Simulation summary

We ran rev-vdW-DF2//r2SCAN+rVV10 on the reaction Si(OH)(OtBu)3 → Si(OtBu)3* + OH* (Si(OH)(OtBu)3 = tris(tert-butoxy)(hydroxy)silane) on clean W(110) (1.13 nm² supercell) (remark: r2SCAN+rVV10 missed its lab check on barriers; crowded by its periodic images; the adsorbed molecule has a nearly broken bond; the saddle may be that of another motion) and found that its activation barrier (from the adsorbed state) is 0.06 eV.
When H<sub>2</sub>O<sub>2</sub>-mediated Hf–O bond scission in the HfO<sub>2</sub> model cluster Hf(OH)<sub>2</sub>F-OHf(OH)<sub>3</sub> in water without cleavage of the etchant's O–O bond (3 additional explicit water molecules, 1 M etchant, pathway in which the metal first binds the incoming group) is calculated with PBE0-D3(BJ)/SMD//B3LYP-D4 (remark: this method missed its lab check; in ωB97M-V/SMD it lies below a neighboring minimum, so is no barrier from that side; includes the metal's uptake of water; the metal may hold too few waters; forms with a further bridge, which can be much lower, were left out), the Gibbs energy of the second transition state relative to the separated reactants (H transfer, 25 °C) is -65.0 kJ/mol and the Gibbs energy of the fourth transition state relative to the separated reactants (Hf-O forms and H transfer, 25 °C) is -51.1 kJ/mol.